DFT results

crystal & space group & system & functional & remark & result \\
\hline
Mo(CO)2 adsorbed on Mo/Si-terminated tetragonal MoSi2(110) & - & - & r2SCAN+rVV10//rev-vdW-DF2 & the same calculation in rev-vdW-DF2 missed its lab check & formation energy (reference phases: Mo(s), CH$_{4}$(g), H$_{2}$O(g), H$_{2}$(g)) 3.44 eV \\
Al(N(CH3)2)I2 adsorbed on Al-terminated Al3Ti(110) & - & - & rev-vdW-DF2 & - & max. Al-I bond length (adsorbate) 2.85 angstrom \\
Si$_{2}$N$_{2}$O & Cmc2$_{1}$ & point defect H$_{\mathrm{i}}$, charge 0, spin 1/2, about Cs symmetry, nucleus: N with 3 Si at 1.72 to 1.73 Å, 2.92 Å from the atom with the most spin, mean of 2 alike & r2SCAN on HSE06 geometries & this charge is never the stable one & ¹⁴N nuclear quadrupole coupling constant -2.15 MHz; site spin magnetisation (Voronoi-cell integration) 0.006 electrons \\
amorphous form of In$_{2}$O$_{3}$ & - & O atom (bonded to 3 In; 3.41 Å from the defect) at interstitial H (charge -1; as a hydroxyl; nearest metals In at 2.2 Å, In at 2.4 Å, In at 2.5 Å, In at 3.0 Å and In at 3.4 Å) & LAK on r2SCAN geometries & such values missed their lab check; a learned potential made the glass; it may ionize in a larger cell; metals trap two of the electrons, and in HSE06 such forms are almost never as stable as charge +1 & C_Q (e²qQ/h) of ¹⁷O 4.81 MHz \\
Si(100)-(2×1), with one H on each dimer atom & - & reaction HfI4 → HfI3* + I* (opening one of the surface's Si-Si bonds), 1.18 nm² cell, gas at 10 Pa & transition-state theory on HSE06-D3(BJ)//r2SCAN+rVV10 & r2SCAN+rVV10 missed its lab check on sticking probabilities; a lower path may exist; with estimated vibrations & log10 of the rate constant from the adsorbed state in s⁻¹ at 250 °C -9.2 \\
Al(EtCp)I adsorbed on Al/Co-terminated CoAl(110) & - & - & rev-vdW-DF2 & - & net Bader charge of the adsorbate -0.39 e; work function shift on adsorption at 1 adsorbate per 0.91 nm² -0.36 eV; highest unscaled harmonic adsorbate frequency ω$_{max}$ 3037 cm⁻¹ \\
SiHF$_{3}$(a) → SiHF$_{2}$(a) + F(a) on the Si-terminated (111) face of TiSi$_{2}$, Strukturbericht C54 & - & - & harmonic transition-state theory on rev-vdW-DF2 & this method missed its lab check on barriers; a lower path, on which other bonds change too, may exist & log10(k$_{rev}$/s⁻¹) at 300 °C, per site at unit coverages 3.2; log10 of the reaction probability per gas-surface collision at 300 °C -11.4 \\
the reaction SiHF2* → SiF2* + H* on Si-terminated NbSi2(10-12) & - & - & harmonic transition-state theory on rev-vdW-DF2 & this method missed its lab check on barriers & log10(k$_{f}$/s⁻¹) at 200 °C 10.5; log10(k$_{f}$/s⁻¹) at 300 °C 11.0; log10(k$_{f}$/s⁻¹) at 400 °C 11.3; log10(k$_{rev}$/s⁻¹) at 300 °C, per site at unit coverages 8.7 \\
B-doped 4H-SiC (P6₃mc, 1.3×10²¹ cm⁻³, 2.78% of Si sites substituted) & - & dopants: neutral and periodic, site: hexagonal, neighbors: 4 C, lattice: undoped r2SCAN, site symmetry: 3m, SOC: off & TASK on r2SCAN geometries & the same calculation in HSE06 missed its lab check; another form is close in energy, and other methods may prefer it & theoretical E$_{g}$(doped) − E$_{g}$(undoped), taken between host-like band edges -0.055 eV \\
amorphous In-Ga-Zn oxide (In:Ga:Zn = 5:1:6) & - & O atom (bonded to 3 In and 1 Zn; 2.63 Å from the defect) at an O vacancy holding one H (charge -1; as H on metal; the missing O was bonded to 1 In, 1 Ga and 2 Zn; nearest metals Zn at 1.9 Å, Ga at 1.9 Å, In at 2.2 Å, Zn at 2.3 Å and Zn at 3.4 Å) & r²SCAN & such values missed their lab check; a learned potential made the glass; it may ionize in a larger cell; metals trap two of the electrons, and in HSE06 such forms are almost never as stable as charge +1 & C_Q (e²qQ/h) of ¹⁷O 2.60 MHz; asymmetry η$_{Q}$ of the quadrupole coupling tensor 0.52 \\
wet-etch reaction in which aqueous F⁻ breaks the Si-Si bond of silicon modeled as a Si(SiH$_{3}$)$_{2}$(OH)-SiH$_{3}$ cluster & - & associative pathway, 3 additional explicit waters, etchant concentration 1 mol/L & r2SCAN-D4/SMD//B3LYP-D4 & this method missed its lab check & Gibbs free energy of the reactant complex relative to the separated reactants at 25 °C 13.1 kJ mol⁻¹; activation free energy from the separated reactants to the first transition state (Si–F bond formation) at 25 °C 45.2 kJ mol⁻¹; ΔG$_{IM}$ relative to the sum of the isolated reactants (adduct intermediate, T = 25 °C) 42.8 kJ mol⁻¹; free energy of the second transition state (Si–Si bond breaking with hydrogen transfer) with respect to the isolated reactants at 25 °C 71.6 kJ mol⁻¹; Gibbs free energy of the product complex relative to the separated reactants at 25 °C -49.2 kJ mol⁻¹ \\
amorphous InGaZnO$_{4}$ quenched at 270 K/ps & - & O atom (bonded to 2 In and 1 Zn; 3.97 Å from the defect) at an O vacancy (charge +2; the missing O was bonded to 2 In and 1 Zn; nearest metals Zn at 2.0 Å, In at 2.0 Å, In at 2.6 Å, Ga at 3.1 Å and Ga at 3.2 Å) & r²SCAN & such values missed their lab check; a learned potential made the glass & C_Q (e²qQ/h) of ¹⁷O 3.28 MHz; asymmetry η$_{Q}$ of the quadrupole coupling tensor 0.04 \\